First-principles data

With r²SCAN, we obtain for ordered PtIn0.5Ga0.5 (space group Pmmn) (wavelength: 1200, thickness: 10) a smallest principal plasma frequency ħω_p of 4.83 eV, an intermediate principal plasma energy normalized to the largest of 0.89, a R at 1200 nm of 81 %, a quasi-static Q_LSPR (−ε_1/ε_2) at 1200 nm of 1.68, a perceptual lightness L* of 77 and an a* of 0.00. With r²SCAN, we obtain for a (511)-oriented surface of Ca-Bi compound Ca3Bi4 (space group Fdd2) a surface energy γ of 0.51 J/m^2.